## AsTe (space group Fm-3m)
r2SCAN+rVV10 results
shear modulus μ: 24 GPa
E: 65 GPa

## NiGaW2O8 (space group Pc)
Boltzmann equation in r2SCAN+U results
remark: without scattering by spins
lattice thermal conductivity anisotropy κ_max/κ_min at room temperature (r2SCAN+U): 1.53
lowest directional κ_L at room temperature (r²SCAN+U): 5.10 W/(m K)
directionally averaged κ_L at room temperature (BTE, r2SCAN+U): 6.08 W/(m K)